{"compound": "Mg2B2O5", "space_group": "P21/c", "method": "r²SCAN shifted to the HSE06 gap", "index of refraction for b-polarized light (589 nm)": 1.59, "refractive index at 589 nm in a direction 30° from the a axis": 1.63, "principal index of refraction at λ = 589 nm with vibration direction 45° from c": 1.66, "observed": "refractive index = 1.639 (suanite, at 589 nm, biaxial crystal)"}
{"compound": "Ac2O2Te", "space_group": "I4/mmm", "method": "r²SCAN shifted to the HSE06 gap", "refractive index at 589 nm (E ⊥ c)": 2.55, "refractive index at 589 nm for light polarized along c": 2.39}